- Mg3Hg2Te5 in I-4m2: PET-MAD-S 1.6 (machine-learned potential) (remark: without LO-TO splitting) highest zone-center phonon frequency 279 cm⁻¹
- orthorhombic ZnCu₂Ni₆ in No. 69: PBEsol net magnetic moment 0.22 μB per atom
- tetragonal GaCu₄Y₅ in No. 123, at 4 GPa: PBEsol density of states within about 0.2 eV of the Fermi level 0.584 states/eV per atom
- monoclinic C₇H₄I₂O in No. 4: vdW-DF3-opt1 volume 14.2 Å³ per atom
- tetragonal VZr₂Si₂ in No. 127: PBEsol+DMFT largest lasting moment of a d shell in the paramagnet 0.521 μB, largest instantaneous moment of a d shell 1.983 μB, mass enhancement of the quasiparticles 1.304
- trigonal Ti₂ZrSr₃O₉ in No. 164, on the lattice of Ba3ZrTi2O9: PBEsol (remark: doubtful) hole mass (harmonic mean over directions) 1.294 m_e
- orthorhombic FeTl₂FCl₃ in No. 71: PBEsol (remark: not the ground state) net magnetic moment 0.57 μB per atom
- orthorhombic Ga₄NP₂As in No. 25: r2SCAN formation energy -0.35 eV per atom
- monoclinic C₄O₂Te₄ in No. 14: TASK hole mass (harmonic mean over directions) 1.550 m_e
- tetragonal ordered InAs₀.₈₇₅Sb₀.₁₂₅ in No. 115: r2SCAN elastic constant C44 35.80 GPa, Poisson's ratio (Hill average) 0.288, Vickers hardness (empirical estimate) 4.068 GPa, longitudinal speed of sound in a polycrystal 4.043 km/s, transverse speed of sound in a polycrystal 2.206 km/s, elastic Debye temperature 237.5 K
- BaCa2MgSi2O8 in P-3m1: PBEsol formation energy -3.09 eV per atom
- Sr4In6O12S in I-43m: r2SCAN bulk modulus 66 GPa